RbIF (No. 139), using the CsIF cell parameters by DFT-PBEsol => lowest optical phonon at the zone centre (negative if imaginary) 23.07 cm⁻¹
Cd₂YBiO₆ (No. 146) by DFT (r2SCAN) => lowest optical phonon at the zone centre (negative if imaginary) 92.85 cm⁻¹
Nb₄MoN₅ (No. 38) by MACE-MPA-0 (machine-learned potential) => lowest optical phonon at the zone centre (negative if imaginary) 147.7 cm⁻¹
Cu₂CdSiS₄ (No. 7) by DFT-PBEsol => lowest optical phonon at the zone centre (negative if imaginary) 53.36 cm⁻¹
Zr₃Pt₂NiGa₃ (No. 189) by PET-OMat-S (machine-learned potential) => lowest optical phonon at the zone centre (negative if imaginary) 102.6 cm⁻¹
Heusler HfPd2Sn (Fm-3m), +0.8% biaxial strain in the (001) plane by SevenNet-l3i5 (machine-learned potential) => lowest optical phonon at the zone centre (negative if imaginary) 57.51 cm⁻¹
CuInSn (Ima2) by DFT-PBEsol => lowest optical phonon at the zone centre (negative if imaginary) 74.45 cm⁻¹
CuGeBiTe (No. 160) by DFT (LDA) => lowest optical phonon at the zone centre (negative if imaginary) 35.73 cm⁻¹
LaIrBiO6 (P312) by DFT (r2SCAN) => lowest optical phonon at the zone centre (negative if imaginary) 76.70 cm⁻¹
Y3Au2In (P4/mmm) by hybrid DFT (HSE06) => lowest optical phonon at the zone centre (negative if imaginary) 46.16 cm⁻¹
TaW₅ (No. 65) by DFT (LDA) => lowest optical phonon at the zone centre (negative if imaginary) 150.5 cm⁻¹
NbZr3Ti2N6 (P-3m1) by PET-OMat-S (machine-learned potential) => lowest optical phonon at the zone centre (negative if imaginary) 90.84 cm⁻¹